ruthenium (0001) surface with a quarter monolayer of oxygen adsorbed at hcp sites in a (2×2) pattern, reaction RuCp2 → C10H9Ru* + H* (dissociative adsorption), 1.01 nm² cell
functional: r²SCAN+rVV10
Bader charge of the reacting Ru atom at the transition state: 0.26 e
Bader charge of the reacting O atom at the transition state: -0.94 e
Bader charge of the reacting C atom at the transition state: -0.28 e
Bader charge of the reacting H atom at the transition state: -0.04 e